Simulation summary

crystal, space group, functional, remark, "energy of mixing ΔE_mix (reference states: InSbS₃ and InBiS₃, both in space group Pnma) [meV atom⁻¹]"
BiIn₂SbS₆, "Pmn2₁, orthorhombic", AM05, doubtful: it includes the strain energy of another functional's geometry, 1.191